* ReGaSi (space group P4/nmm), hole transport: r2SCAN + spin-orbit coupling (remark: The undoped crystal's own electrons and holes change the coefficient by 10 μV/K or more up to 10¹⁸ per cm³ at 300 K, up to 10¹⁹ at 600 K and up to 10²⁰ at 900 K, and the second set's often at heavier doping and lower temperature too. Those values hang on the gap, and on giving electrons and holes the same relaxation time. HSE06 gives these bands a gap of 0.63 eV) thermopower at 900 K for a doping level of 1e+18 cm⁻³ 10 μV/K, thermopower at 900 K for a doping level of 1e+19 cm⁻³ 57 μV/K, thermopower at 900 K for a doping level of 1e+20 cm⁻³ 179 μV/K, thermopower at 900 K for a doping level of 1e+21 cm⁻³ 63 μV/K